Formula & Space group & System & Theory & Density of states N(E) averaged over approximately E_F ± 0.4 eV [states/eV per atom] \\
\hline
Ge3 Sn2 & C2/m, monoclinic & neutral lithium interstitial defect, cell size N_atoms = 30 & LDA & 0.222 \\
B2 RhIn & - & zirconium dopant on an indium site, 6.25% Zr substitution & MS1 & 0.513 \\